First-principles data

At the GGA-PBE level, Y2O3 (P6/mmm) (started as P321) (remark: doubtful: it includes the strain energy of another functional's geometry) shows an E − E(P-3m1) of 142.1 meV atom⁻¹.